Cd1 Hf4 Pt1(100) slab [C2/m], slab thickness = 17.3 Å | PET-MAD-S 1.6 (machine-learned potential) | surface energy 2.63 J/m²
Bi1 Cu1 O1 Se1(100) slab [P4/nmm], slab thickness = 9.7 Å | DFT-LDA (remark: doubtful: it includes the strain energy of another functional's geometry) | surface energy 0.66 J/m²
PdSbTe [P213], (001) surface, 10.0 Å film | GGA-PBE | surface energy 0.38 J/m²
zinc-blende gallium arsenide(110) slab, slab thickness = 18.1 Å | RPBE (remark: doubtful: it includes the strain energy of another functional's geometry) | surface energy 0.44 J/m² [experiment: surface energy 0.86 J/m² (zinc-blende, (110) face)]